First-principles data

Formula; Space group; Case; Functional; Remark; Result
ErMn2Ge2; I4/mmm; (100) surface, 7.8 Å film; r2SCAN; doubtful: the cell isn't fully relaxed; work function φ 4.1 eV
monoclinic Cd2BaCs2O4; C2/m, monoclinic; (010) slab, film thickness 5.9 Å; HSE06; -; "mean nearest-neighbour (NN) spacing 2.287 Å; height difference between the highest and lowest nuclei in the film 4.376 Å; shortest interatomic distance 1.993 Å"